DFT results

[PBE+SOC] SnSrP, slab cut parallel to the (100) plane, about 9 Å thick (on the ordered crystal's own axes), with Sb for the outermost Sn: average DOS within approximately ±0.2 eV of the Fermi level = 0.449 states/eV per atom
[r2SCAN meta-GGA] InC [P63/mmc], (0001) surface, 10.0 Å film: average DOS within approximately ±0.2 eV of the Fermi level = 0.457 states/eV per atom
[optB88-vdW] NbWSe4 [Cm], sheet, 1 layer: average DOS within approximately ±0.2 eV of the Fermi level = 0.593 states/eV per atom
[GGA-PBE] Pb2Rh [#140], (1 0 1) facet, 8.8 Å film: average DOS within approximately ±0.2 eV of the Fermi level = 0.573 states/eV per atom
[GGA-PBE] CdMg, slab cut parallel to the (110) plane, about 8 Å thick: average DOS within approximately ±0.2 eV of the Fermi level = 0.382 states/eV per atom
[GGA-PBE] TaScB2 [#31], (1 1 0) facet, 8.4 Å film: average DOS within approximately ±0.2 eV of the Fermi level = 0.519 states/eV per atom
[r2SCAN+rVV10] 3R-niobium disulfide [#160]: average DOS within approximately ±0.2 eV of the Fermi level = 0.910 states/eV per atom, mean Fermi speed = 2.238 10⁵ m/s
[GGA-PBEsol] TiGeSi [#22]: average DOS within approximately ±0.2 eV of the Fermi level = 0.361 states/eV per atom
[GGA-PBEsol] Nb3TaN4 [#44], (1 0 0) facet, 7.4 Å film: average DOS within approximately ±0.2 eV of the Fermi level = 0.486 states/eV per atom
[DFT-LDA] GeIn2Te4 [R-3m], sheet, 1 layer: average DOS within approximately ±0.2 eV of the Fermi level = 0.263 states/eV per atom
[GGA-PBE] TiSi (titanium monosilicide) [#65], (1 0 0) facet, 5.5 Å film: average DOS within approximately ±0.2 eV of the Fermi level = 0.944 states/eV per atom
[DFT-LDA] Ni [Fm-3m], (111) surface, 4.0 Å film: average DOS within approximately ±0.2 eV of the Fermi level = 1.852 states/eV per atom, spin polarisation of the electronic states near the Fermi level = -81.49 %, largest local magnetic moment (spin contribution) = 0.745 μB